r²SCAN+rVV10 predicts that trigonal Cl6CoTc (space group P-31m, trigonal) has a lattice constant a of 6.108 Å and a lattice constant c of 5.859 Å.

r²SCAN+D3(BJ)-ATM gives a neutral Sr-on-Ca antisite in Sr2CaNbO6 (space group P21/c) (40-atom cell, from the pure elements) a defect formation energy of 0.8 eV.

hybrid DFT (HSE06) predicts that tetragonal GeO8ScSiTa (space group I-4m2, tetragonal) has a calculated widest gap near the Fermi level of 5.441 eV and a calculated gap between filled and empty levels of 5.441 eV.

DFT (PBEsol) predicts that Sc2In2GaN5 (space group Immm) has an elastic Debye temperature of 613.1 K.

r²SCAN+rVV10 gives a neutral hafnium vacancy (next to 6 C) in cubic BC3Hf4 (space group Pm-3m, cubic) (relative to the pure elements, supercell of 32 atoms) (remark: doubtful: it includes the strain energy of another functional's geometry) a defect formation energy of 10.3 eV.

r²SCAN+rVV10 predicts that a neutral indium vacancy (site 3 of 5) in monoclinic Al3In5Sb8 (space group Pm, monoclinic) (relative to the pure elements, supercell of 32 atoms) (remark: doubtful) has a defect formation energy of 2.6 eV.

optB88-vdW gives monoclinic Ir2La5(001) surface (space group C2/c, monoclinic) (film 10.9 angstroms in thickness) a density of states within about 0.2 eV of the Fermi level of 1.154 states/eV per atom.

MACE-MPA-0 (machine-learned potential) predicts that NbPt6Ni2 (space group C2/m) has a shear modulus (Hill average) of 79.90 GPa, a Young's modulus (Hill average) of 216.0 GPa, a Poisson's ratio (Hill average) of 0.351, a longitudinal speed of sound in a polycrystal of 4.517 km/s, a transverse speed of sound in a polycrystal of 2.161 km/s and an elastic Debye temperature of 294.1 K.

DFT (PBEsol) predicts that cadmium at the manganese position in orthorhombic Al6Mn (space group Cmcm, orthorhombic) (1/6 substitution) has a substitution energy of 3.1 eV.

DFT (PBEsol) gives cobalt at the silver position in rhombohedral AgCNO (space group R-3, rhombohedral) (1/6 substitution) (remark: doubtful) a calculated widest gap near the Fermi level of 0.719 eV.

DFT (r2SCAN) predicts that a neutral antimony antisite on the copper site in hexagonal CuEuSb (space group P63/mmc, hexagonal) (relative to the pure elements, supercell of 24 atoms) has a defect formation energy of 1.1 eV.

DFT (r2SCAN) predicts that monoclinic AsNb4P3 (space group Pc, monoclinic) has a lattice constant a of 9.183 Å, a lattice constant b of 4.766 Å and a lattice constant c of 6.239 Å.